With HSE06, we obtain for Al2Zn2O5 [R3m, no. 160] a least vertical distance from the electrons' band to the next, near its edge, in HSE06, up to 5 eV of 1.72 eV.
With HSE06, we obtain for zinc orthosilicate-III [Pnma, no. 62] a least vertical distance from the electrons' band to the next, near its edge, in HSE06, up to 5 eV of 1.68 eV.